DFT results

Within r2SCAN on HSE06 geometries, B on Hf's site in monoclinic HfO2 (P21/c) (charge +1, spin 1, about C1 symmetry, nucleus: Hf with 7 O at 2.02 to 2.34 Å, 4.03 Å from the atom with the most spin) (remark: a lower, rearranged state exists; the isotropic part lacks core polarization) is found to have a ¹⁷⁷Hf isotropic hyperfine parameter a_iso of -15.1 MHz and a ¹⁷⁷Hf dipolar HFC A_dip (A∥ = A_iso + 2A_dip) of 0.60 MHz.